With LAK on r²SCAN geometries, we obtain for an O atom (bonded to 1 Ga and 3 Zn; 2.66 Å from the defect) at an O vacancy (charge +2; the missing O was bonded to 2 Ga and 3 Zn; nearest metals Zn at 2.1 Å, Ga at 2.2 Å, Zn at 2.4 Å, Zn at 2.4 Å and Ga at 2.8 Å) in amorphous InGaZnO4 of low density (5.53 g/cm³) (remark: such values missed their lab check; a learned potential made the glass; includes a lasting rearrangement of the glass) a C_Q (e²qQ/h) of ¹⁷O of -2.54 MHz.